Calculated properties

With HSE, we obtain for Be on Si's site next to P on C's site in 4H-SiC [P63mc] (in its lowest form at each charge) (remark: it may have changed its form; not checked against measurements) a CTL (0/-1) referenced to the valence band edge, +2% in-plane biaxial strain on (001) of 0.604 eV.
With RPBE//r2SCAN+rVV10, we obtain for a neutral S atom on C's site in H-covered 4H-SiC(11-20) (1.07 nm² cell) (remark: r2SCAN+rVV10 missed its lab check; includes a rearrangement of the surface) a segregation energy from the fifth atomic layer to the fourth atomic layer (negative if favourable) of -0.01 eV.
With r2SCAN on r2SCAN+rVV10 geometries, we obtain for a surface W atom (bonded to 10 W, and to Ru of the adsorbate; 0.1 Å above the adsorbate-free surface's top heavy atom) beside the adsorbed product of the step Ru(dmbd)(CO)3 → Ru(dmbd)(CO)2* + CO* (dmbd = 2,3-dimethylbutadiene) on bare W(110) (coverage 0.88 per nm²) (remark: the product may have lower forms) a net Bader charge of the tungsten atom in the ground state of 0.13 e and a W Bader charge (core-hole state, incl. hole charge) of -0.47 e.
With r²SCAN, we obtain for a Zn atom (bonded to 4 O; 3.05 Å from the defect) at interstitial H (charge +1; as a hydroxyl; nearest metals Ga at 2.4 Å, Zn at 2.6 Å, Ga at 2.6 Å, Zn at 3.1 Å and Ga at 3.1 Å) in amorphous Ga-Zn-O with Ga:Zn = 5:1 (remark: not checked against measurements; a learned potential made the glass; includes a lasting rearrangement of the glass; without the cell's charged background, about 0.2 eV higher per unit of positive charge; with the core hole its sign may differ) an initial-state Zn 1s core-level binding energy shift relative to the Zn average in the defect-free film of 0.04 eV and an initial-state Zn 1s core-level shift (CLS) from the same atom's binding energy in the pristine structure of 0.14 eV.
Calculations on Pca2₁ Hf₀.₅Zr₀.₅O₂ with Sr on 3.12% and W on 3.12% of the cation sites (zero stress, single Hf₁₅Zr₁₅SrWO₆₄ SQS, homogeneous polarization switching via Pbcm, O ions crossing the cation planes) with r2SCAN+rVV10 yield a saddle-point volume per cation site of 33.00 Å^3 and a calculated band-gap energy (at the transition state) of 2.79 eV.
With PBEsol on HSE06 geometries, we obtain for substitutional Ga on the Al site neighboring substitutional Ga on the Al site in alpha-Al₂O₃ [R-3c, rhombohedral] (charge -1, spin 1/2, about C1 symmetry, nucleus: O with 3 Al at 1.81 to 1.93 Å, 2.27 Å from the atom with the most spin) (remark: this charge is never the stable one) a ¹⁷O isotropic hyperfine coupling constant of -57.5 MHz, an electron–nuclear dipolar coupling constant T for ¹⁷O (A∥ = A_iso + 2T) of -5.36 MHz, an oxygen-17 quadrupole coupling constant (QCC) of 2.11 MHz and a spin density integrated over the atom's Voronoi cell of 0.042 electrons.
With RPBE//rev-vdW-DF2, we obtain for Al(CH₂CHCH₂)(CH₃CH(CH₂)CH₃)2 adsorbed on the Al-terminated (100) surface of NiAl (remark: the same calculation in rev-vdW-DF2 missed its lab check on binding energies) a harmonic-oscillator adsorption free energy at 10 Pa, 200 °C of 0.31 eV, a harmonic-oscillator adsorption free energy at 10 Pa, 300 °C of 0.63 eV and a harmonic-oscillator adsorption free energy at 10 Pa, 400 °C of 0.95 eV.
Calculations on the step HCOOH* → HCOO* + H* on hfac-precovered Ru(0001) (1.3 hfac/nm²) (1.59 nm² cell, hfac: hexafluoroacetylacetonate) with rev-vdW-DF2 yield an oxygen-hydrogen distance in the activated complex (bond being broken) of 1.40 Å, a magnitude of the TS imaginary frequency with the slab atoms held fixed of 979 1/cm, a net charge on the adsorbate at the saddle point (Bader partitioning) of -0.37 e and a zero-point energy contribution to the forward activation barrier of -0.21 eV.
With r2SCAN+rVV10, we obtain for the etch step CH3Cl(g) → CH3 (on 3 Co) + Cl (on 3 Co) (CH3Cl breaking its C-Cl bond) on clean Co(0001) surface (0.84 nm² surface cell) (remark: not checked against measurements) an E_ads of the reactant prior to reaction (more negative = stronger binding) of -0.55 eV and a reaction energy from the separated reactants to the product of -2.59 eV.
Calculations on an O atom (neighbours Ga at 1.86 Å (which has 4 O), In at 2.09 Å (5 O), In at 2.21 Å (6 O)) in a-InGaZnO₄ (low density, 4.75 g/cc) (pristine, quenched model 8, 1 eV broadening, energies calibrated against the measured ZnO peak) with r2SCAN with half a core hole (remark: such values missed their lab check; a learned potential made the glass) yield an O K-edge absorption onset at a cross section of 0.25 Mb of 531.34 eV, an absorption-weighted mean photon energy ⟨E⟩ at the O K edge from 528 to 548 eV of 538.47 eV, a X-ray absorption peak energy Ep (O K edge, 1st of 3 peaks) of 534.2 eV, an energy position of oxygen K-edge XANES peak 2 of 3 of 535.7 eV and an O K-edge XAS peak energy E_peak (3rd of 3) of 538.4 eV.
Calculations on HfI₄/(CH₃)₃CNH₂ thermal ALD of HfN (HfI₄ dosed first) on Hf/N-terminated HfN(100) (doses: 10 Pa for 2 s then 100 Pa for 10 s, with 5 s purges) with a mean-field microkinetic model on RPBE//rev-vdW-DF2 (worse than guessing on published processes) (remark: this model missed its lab check; the model lacks some of a nitride's states, so a lack of growth may be false; no growth of HfN; that may be false, as this functional puts deposition too far uphill) yield a net Hf growth per cycle at 400 °C of 0.00 atoms/nm² and a net N growth per cycle at 400 °C of 0.00 atoms/nm².
Calculations on the band of the bend of OH bonded to Si (mixed with the Si-O stretch of OH bonded to Si; motion of the slab's own bonds; the lower in wavenumber of 2 such; 2 modes per cell) at the reacting site before the step O-HfCl3* + Me2NNH2 → O-HfCl2(NHNMe2)* + HCl (earlier: HfCl4 binds at O-H and loses Cl as HCl) on hydroxylated α-cristobalite SiO₂(101) (single silanols, 4.9 OH/nm²) (cell area 1.6 nm²) with GGA-PBEsol (remark: not checked against measurements; less sure, as it couples to atoms that were held) yield an out-of-plane IR intensity per cell of 53 km/mol.
Calculations on O_i near the amorphous-Al₂O₃/β-Ga₂O₃(-201) heterointerface (0.7 Å into the β-Ga2O3 from interface 1, bonded to 3 Ga at charge +1, bonded to 3 Ga at charge -2, Fermi level at the VBM of β-Ga2O3, against O2 molecules) with HSE (remark: one site in one model; the defect moves or rebonds away from this site; not checked against measurements) yield a formation energy of the defect with charge q = +1 of 0.57 eV and a formation energy of the defect with charge q = 0 of 1.91 eV.
Calculations on cleavage on the (100) plane of NiSi2 [Fm-3m] (fluorite-type structure, cut between atomic planes 1.35 Å apart, with Si outermost on one side and Ni on the other) with r²SCAN yield an unrelaxed separation energy at an opening displacement of 1.05 Å of 2.166 J m-2, an unrelaxed separation energy at an opening displacement of 1.4 Å of 2.723 J m-2, an unrelaxed separation energy at an opening displacement of 1.9 Å of 3.269 J m-2, an unrelaxed separation energy at an opening displacement of 2.6 Å of 3.670 J m-2, an unrelaxed separation energy at an opening displacement of 3.6 Å of 3.870 J m-2 and an unrelaxed cleavage energy at full separation of 3.944 J m-2.
Calculations on a Ta interstitial in cristobalite-like GeSe₂ [I-42d, tetragonal] (dopant-favourable growth limit, μ_Ta − μ_Ta(elemental) = -1.97 eV) with r2SCAN+rVV10 with HSE06 band edges (remark: a lower state may be missing; the defect may not keep this charge in a larger cell; an unsure finite-size correction; not checked against measurements) yield a formation energy at the VBM for charge state +4 of 1.25 eV and a formation energy at the VBM for charge state -5 of 13.73 eV.
With r2SCAN+rVV10, we obtain for the band of the Hf-O stretch of O bonded to three Hf (mixed with the antisymmetric Hf-O stretch of O bonded to three Hf; the lower in wavenumber of 2 such; one mode per cell) at the reacting site after the step O-H* + O-HfCl3* → (O)2HfCl2* + HCl (earlier: HfCl4 binds at O-H and loses Cl as HCl; one surface proton had also moved) on hydroxylated (001) surface of monoclinic HfO₂ with 7.6 bridging OH groups per nm² (cell area 1.1 nm²) (remark: the product may have lower forms) an avg. bond length (stretching bonds) of 2.157 Å and a bond-projected interatomic force constant in Cartesian coordinates of 3.8 eV/Å².
Calculations on the reaction 2 HfSi(s) + Si2H6(g) → 2 HfSi2(s) + 3 H2(g) with optB88-vdW//rev-vdW-DF2 (remark: not checked against measurements) yield a ZPE-uncorrected reaction energy (electronic energies only) of -0.46 eV, a ΔG at 200 °C with each gas at 1 bar of -1.47 eV, a ΔG at 300 °C with each gas at 1 bar of -1.65 eV and a ΔG at 400 °C with each gas at 1 bar of -1.84 eV.
With G0W0@ωB97X-D3(BJ)//ωB97X-D3(BJ), we obtain for gaseous ZnMe(OSiMe3) (name: methyl(trimethylsiloxo)zinc) an EB of occupied level 1 (numbered from the HOMO, degenerate levels grouped) of 10.0 eV.
With rev-vdW-DF2, we obtain for a parallel bilayer of MoSi2N4 sliding from AbBcBbA BcCaCcB to AbBcBbA CaAbAaC stacking (under a vertical pressure of 2 GPa, sites lettered from the bottom, anions in capitals) (remark: not checked against measurements; this method probably binds layers somewhat too strongly) a barrier to relative in-plane translation of the layers of 18.45 meV per unit cell and an energy barrier per unit area for interlayer sliding of 2.527 meV/Å^2.
Calculations on the reaction N-SiH2(NH2)* + NH3 → N-SiH(NH2)2* + H2 (co-reactant's ligand exchange; following N-H* + SiH2(NEt2)2 → N-SiH2(NEt2)* + HNEt2 and then N-SiH2(NEt2)* + NH3 → N-SiH2(NH2)* + HNEt2; the grafted Si is bonded to one NH of the surface) on β-Si3N4(0001) with 6.0 NH2 and 6.0 NH per nm² (1.50 nm² cell) with r2SCAN+rVV10 yield a change in outward dipole moment per cell from the pre-reaction to the post-reaction surface (any gaseous product removed) of -0.09 e Å.
Calculations on an O atom (bonded to 1 Ga and 3 Zn; 3.43 Å from the defect) at interstitial H (charge -1; as a hydroxyl; nearest metals Zn at 2.2 Å, Zn at 2.4 Å, Zn at 2.4 Å, Zn at 2.4 Å and Zn at 2.8 Å) in amorphous Ga-Zn-O with Ga:Zn = 1:5 with HSE06 on r2SCAN geometries (remark: such values missed their lab check; a learned potential made the glass; it may ionize in a larger cell; metals trap two of the electrons, and in HSE06 such forms are almost never as stable as charge +1; includes a lasting rearrangement of the glass) yield a NQCC C_Q for ¹⁷O of -2.81 MHz.
Calculations on a Cu interstitial in cubic diamond (C) (1 × 10²⁰ cm⁻³ neutral defects, each with 1 unpaired spin) with PBEsol (partly with r2SCAN force constants) + T-matrix and Boltzmann transport (remark: the same calculation in r2SCAN missed its lab check; leaves out scattering by the defect's spin or reorientation; rough, as its electronic state depends on the k-points; the force constants are rough) yield a mean defect-induced phonon scattering rate at 4 THz of 7.5 ns⁻¹, a mean defect-induced phonon scattering rate at 6 THz of 380 ns⁻¹, a mean defect-induced phonon scattering rate at 8 THz of 230 ns⁻¹, a mean defect-induced phonon scattering rate at 12 THz of 130 ns⁻¹, a mean defect-induced phonon scattering rate at 16 THz of 190 ns⁻¹ and a mean defect-induced phonon scattering rate at 24 THz of 170 ns⁻¹.
Calculations on Ca on Y's site next to Hf on Y's site in cubic Y2O3 [Ia-3] (charge -1, spin 1/2, on the Y site with 6 O at a mean 2.28 Å and the Y site with 6 O at a mean 2.28 Å, about C1 symmetry, nucleus: Y with 6 O at 2.24 to 2.38 Å, 3.79 Å from the atom with the most spin) with DD-PBE0 on HSE06 geometries (remark: hardly checked against measurements for such a metal; the orbital term is left out, and may be large; the isotropic part lacks core polarization) yield an A_iso(⁸⁹Y) of -21.2 MHz and an Y-89 axial HFCC b (A∥ = a_iso + 2b) of -2.69 MHz.
Calculations on a Fe interstitial in GaN (net magnetization 5 μB (q = +3), 4 μB (q = +2)) with DD-r2SCAN (remark: such values missed their lab check) yield a vertical emission energy for radiative electron capture at charge state +3 of 2.70 eV and an optical ionization energy (vertical) for hole detrapping from charge +3 of 0.99 eV.
With HSE, we obtain for O at an interstitial site in amorphous In-Ga-Zn oxide (In:Ga:Zn = 2:1:2 at. ratio) (where the defect of charge 0 is a peroxide species, first O coordinated to Ga at 1.88 Å and In at 2.24 Å, second to In at 2.19 and 2.24 Å, EF at the bottom of the conduction band, with respect to 1/2 O₂) (remark: a learned potential made the glass; not checked against measurements, and a related check on crystals missed; a single hole may be bound too weakly; one site in one model; includes a lasting rearrangement of the glass; a lower form of another sort isn't counted) a formation energy at charge -1 of 0.65 eV.
Calculations on the reaction La(acnac)3* + 3 H* (on O) → La vacancy holding 3 H + La(acnac)3(g) (acnac = 4-iminopent-2-en-2-olate) at a top La atom (originally bonded to 6 O) on bare hexagonal La2O3(0001) (1.20 nm² cell) with ωB97M-V//r2SCAN+rVV10 (remark: not checked against measurements; a state may be metastable; crowded by its periodic images) yield a ΔE_des of the etch product of 4.24 eV.
With r²SCAN, we obtain for the Cl-for-Si substitution at the coincidence interface of O-terminated α-quartz SiO₂(0001) on tetragonal MoSi₂(110) (areal solute density 1/1.59 nm⁻², commensurate 9:7 surface cells, θ = 19°, ε(SiO₂) = 4.4%, 4%) (remark: not checked against measurements; an idealized interface, with no sites tried inside the SiO2; the partner has distorted; the solute relaxes over 1 Å off that site) a min E_seg vs. substitutional solute in bulk MoSi₂ (E_seg < 0: segregation favored) of -4.25 eV.
With B3LYP-D4/C-PCM, we obtain for the first transition state in the aqueous oxidation of the Si-Si bond of SiH3-SiH3 (a cluster model of silicon) by H2O2 with HCl (3 further explicit waters, etchant at 1 mol/L, its parts already together, multistep oxidation; at this point: Si-O forms) (remark: the vibrations don't confirm a saddle) a silicon–silicon separation along the bond to the leaving group of 2.345 Å, an imag. freq. (abs. value) of 27 1/cm, a length of the forming Si–O bond of 2.237 Å and an angle between the forming bond and the leaving-group bond of 82 deg.
Calculations on interstitial O in RuTi [Pm-3m] (under 1 bar of O2, if no compound forms) with PBEsol on rescaled r2SCAN geometries (remark: not checked against measurements; beyond the dilute limit, so only a formal value) yield a log10 of the oxygen solubility (atoms per host atom) at 100 °C of 15.9, a log10 of the oxygen solubility (atoms per host atom) at 400 °C of 6.9 and a log10 of the oxygen solubility (atoms per host atom) at 800 °C of 2.8.
With ωB97M-V//r2SCAN+rVV10, we obtain for the ligand transfer F* + SiCl4 → Cl* + SiFCl3, which hands Cl to a top Hf atom (originally bonded to 6 F; already with 2 Cl in place of as many F) on (100) HfF₄ surface (1.52 nm² surface cell) (remark: not checked against measurements) an E_ads of the reactant prior to reaction (more negative = stronger binding) of -0.39 eV.
With DD-PBE0 on HSE06 geometries, we obtain for a substitutional Sn impurity neighboring a H interstitial in Ge (at the measured lattice, charge 0, spin 1/2, about C3v symmetry, nucleus: H with 1 Ge at 1.64 Å, part of the defect, 4.48 Å from the atom with the most spin) (remark: this charge is never the stable one; sensitive to the k-mesh) a ¹H Fermi contact coupling of 267 MHz, a ¹H anisotropic hyperfine constant b (A∥ = a + 2b) of -0.14 MHz and a spin density integrated over the atom's Voronoi cell of 0.135 electrons.
Calculations on the protonolysis reaction SiF₄(g) + H₂O₂(g) → SiF₃OOH(g) + HF(g) with transition-state theory with Eckart tunneling on ωB97M-V//ωB97X-D3(BJ) (remark: this method missed its lab check on rates) yield a log10 k_HPL at 100 °C (k in cm³/molecule/s) of -29.4, a log10 k_HPL at 200 °C (k in cm³/molecule/s) of -26.0, a log10 k_HPL at 300 °C (k in cm³/molecule/s) of -23.8 and a log10 k_HPL at 400 °C (k in cm³/molecule/s) of -22.2.